Computed values

## monoclinic ordered ZnSe0.4Te0.6 [Cm, #8], neutral tellurium-on-selenium antisite defect (site 1 of 2), supercell of 30 atoms
HSE06@PBE results
calculated max. energy gap near E_F: 1.597 eV
calculated E_gap (HOMO-LUMO): 1.597 eV